{"formula": "A15 Ta3Ge", "sg": "Pm-3n, cubic", "case": "neutral Ge-site vacancy, 32-atom cell", "xc": "DFT (PBE)", "density of electronic states g(E) within roughly 0.4 eV on either side of the Fermi level [states/eV per atom]": 1.005}
{"formula": "(110)-oriented body-centered cubic columbium surface", "case": "9.4 Å film", "xc": "PW91", "density of electronic states g(E) within roughly 0.2 eV on either side of the Fermi level [states/eV per atom]": 1.324}
{"formula": "(010)-oriented In2Ga2PAs3 surface", "sg": "Cm, monoclinic", "case": "10.3 Å film", "xc": "PW91", "CBM depth below vacuum [eV]": 4.02}
{"formula": "Ga4AlP2As3", "sg": "Cm, monoclinic", "xc": "GFN1-xTB (tight binding)", "B0 [GPa]": 60}